Calculated properties

crystal	space group	functional	result
RhTi3Se6	R-3	r2SCAN	avg. Im ε_inter for λ from 800 to 2500 nm 25
Rb2HgZn2Se4	C2/m	r²SCAN+rVV10 shifted to the HSE06 gap	n(0) 2.39; optical dielectric constant 5.73; RI at 589 nm 2.60; birefringence Δn at long wavelengths 0.195; Δn(589 nm) 0.265; absorption threshold for vertical transitions at α = 1 μm⁻¹ 2.43 eV
Tl2Cu2ZrSe4	C2/m	HSE06	calculated smallest direct band-gap energy Eg,dir 0.77 eV; calculated Eg (with SOC) 0.74 eV; calculated spin-orbit-corrected direct band-gap energy 0.74 eV
Ca2MgNi2	C2/c	r2SCAN	main component Vzz of the EFG tensor at Ca 2.48 ×10²¹ V/m²; electric field gradient asymmetry η at the calcium nucleus 0.60; Ca quadrupolar coupling constant CQ (absolute value) 2.44 MHz; highest Ca NQR frequency 0.504 MHz; main component Vzz of the EFG tensor at Mg -1.42 ×10²¹ V/m²; electric field gradient asymmetry η at the magnesium nucleus 0.57
MnTeO4	P2_1/c	r²SCAN+U	average Mn Bader charge 1.62 e; average Te Bader charge 3.41 e; average O Bader charge -1.26 e
Ti5Pt4Au	P4/mmm	r2SCAN	distance between the nearest titanium and platinum atoms 2.77 Å; Au–Au nearest-neighbor distance 2.83 Å
CoP3O9	Pccn	r²SCAN+U	main component Vzz of the EFG tensor at Co 16.3 ×10²¹ V/m²; electric field gradient asymmetry η at the cobalt nucleus 0.17; Co quadrupolar coupling constant CQ (absolute value) 166 MHz; highest Co NQR frequency 35.4 MHz
ordered Cs0.5Li0.5GdO2	Cmcm	r2SCAN	mean Bader basin volume V_Bader of Cs 29.7 Å³; mean Bader basin volume V_Bader of Li 2.9 Å³; mean Bader basin volume V_Bader of Gd 15.4 Å³; mean Bader basin volume V_Bader of O 15.7 Å³